{"compound": "Mn2OsSi", "space_group": "No. 216", "method": "r2SCAN", "calculated energy gap [eV]": 0.00}
{"compound": "Sc2Ti3N4", "space_group": "P-3m1", "method": "vdW-DF3-opt1", "calculated energy gap [eV]": 0.00}
{"compound": "sodalite-type Sr4Al6O12S", "method": "DD-RSH-CAM", "calculated energy gap [eV]": 6.13}
{"compound": "Mg4Pt2GaSn", "space_group": "P-6m2", "system": "-0.5% uniaxial strain along [1-100]", "method": "HSE06", "calculated energy gap [eV]": 0.00}